DFT results

At the HSE06 on r²SCAN+rVV10 geometries level, TiO₂ in the rutile structure with Al on 2 of the Ti sites and 1 O site left vacant in 8 formula units (single SQS, relaxed to zero stress) (remark: not checked against measurements) shows an energy relative to 0.75 rutile TiO2 + 0.125 corundum Al2O3 of 207.7 meV per formula unit.